Simulation summary

DFT-r2SCAN gives Zr2SO3 [Pmn21] a formation energy from the elements of -3.0 eV/atom.

DFT-PBE predicts that CaF2 [Fm-3m] has a formation energy from the elements of -3.9 eV/atom. Experimentally, it has a formation enthalpy of -290.3 kcal/mol.

PET-MAD-S 1.6 (machine-learned potential) gives ZrTiSe4 [P2/m] (remark: doubtful: it includes the strain energy of another functional's geometry) a formation energy from the elements of -1.4 eV/atom.

DFT-r2SCAN predicts that SnHfZrPb3O9 [Pm] has a formation energy from the elements of -2.4 eV/atom.

DFT-PBE predicts that Tl2Ga2SeTeS2 [Pma2] (remark: doubtful: it includes the strain energy of another functional's geometry) has a formation energy from the elements of -0.5 eV/atom.

DFT-PBEsol predicts that TiZr [C2/m] (remark: doubtful: it includes the strain energy of another functional's geometry) has a formation energy from the elements of 0.1 eV/atom.

r²SCAN+D3(BJ) gives an isolated sheet of MoTaSe4 [Cm] (1-layer) a formation energy from the elements of -0.7 eV/atom.

PET-OMAD-S (machine-learned potential) gives Cs2ClBr [R-3m] a formation energy from the elements of -1.9 eV/atom.